| Formula | Space group | Case | Functional | Conduction band minimum below the vacuum level [eV] |
|---|---|---|---|---|
| AlSe | - | sheet | PBE | 3.83 |
| monoclinic Al3BP4(010) surface | Cm | 9.3-Å-thick slab | PBE0@PBE | 3.39 |